According to PBEsol+SOC, Heusler GdCu2In(1 1 0) surface (thickness t = 7.0 Å) has a surface formation energy of 1.3 J/m^2.